## H interstitial in 2:3:1 (In:Ga:Zn) amorphous In-Ga-Zn oxide, 174-atom sample no. 7
HSE06 (relaxed in HSE06) results
remark: a learned potential made the glass; the activation energy is too high, to judge by measurements
effective long-range hopping barrier with the deepest site as energy zero, charge +1: 1.44 eV